DFT results

Calculations on the reaction O-Si(SiCl3)Cl2* + H2O2 → O-Si(SiCl3)Cl(OOH)* + HCl (co-reactant's ligand exchange; following O-H* + Si2Cl6 → O-Si(SiCl3)Cl2* + HCl; the grafted Si is bonded to one O of the surface; SiCl3 = trichlorosilyl) on α-cristobalite SiO2(101) with 4.9 single silanols per nm² (1.63 nm² cell) with HSE06-D3(BJ)//r2SCAN+rVV10 with a ωB97M-V cluster correction (remark: r2SCAN+rVV10 missed its lab check on barriers) yield an E_act (adsorbed reactants → TS) of 0.91 eV, a relative energy of the TS (separated reactants = 0) of 0.30 eV, a backward activation energy from the adsorbed product complex of 0.68 eV and an overall E_a (max. rise from any state to a later state, incl. desorption) of 0.91 eV.